DFT results

| crystal | case | theory | remark | result |
|---|---|---|---|---|
| oxygen vacancy (V_O) in amorphous tin zinc oxide with Sn:Zn = 1:2 | E$_F$ − E$_{CBM}$ = 0, Δμ = 0 with respect to ½O$_2$ | HSE06 (relaxed in HSE06) | a learned potential made the glass; not checked against measurements; some of its traps are shallow in r2SCAN, and may ionise in a larger cell | std. dev. of formation energy over sites, q = 0 0.34 eV |
| Cl on O's site in amorphous Ga-Zn oxide (Ga:Zn = 2:1) | Fermi level at the conduction band minimum, against ½Cl2 and ½O2 | HSE06 | a learned potential made the glass; not checked against measurements | std. dev. of formation energy over sites, q = +1 0.55 eV |
| chlorine interstitial (Cl_i) in a-In-Ga-Zn-O with In:Ga:Zn = 1:1:2 | E$_F$ − E$_{CBM}$ = 0, Δμ = 0 with respect to ½Cl$_2$ | r2SCAN | a learned potential made the glass; not checked against measurements | std. dev. of formation energy over sites, q = -1 0.41 eV |
| nitrogen incorporated in place of oxygen in an amorphous Ga-Zn-O network (Ga-to-Zn ratio of 5 to 1) | n-type limit (E$_F$ at the CBM), references ½N$_2$ and ½O$_2$ | DD-PBE0 | a learned potential made the glass; not checked against measurements, and a related check on crystals missed; a single hole may be bound too weakly | std. dev. of formation energy over sites, q = 0 0.17 eV |